First-principles data

With RPBE, we obtain for Si diffusion along the coincidence interface of Cu(111) with β-Si3N4(0001) (matched at 9:1 surface cells, rotated by 0°, Si3N4 strained by -0.3% and -0.3%) (remark: the same calculation in r2SCAN missed its lab check; an idealized interface; may depend on the cell's width) a Si interstitial(cy) migration barrier along [-101] of 1.35 eV and a Si interstitial(cy) migration barrier along [1-21] of 1.35 eV.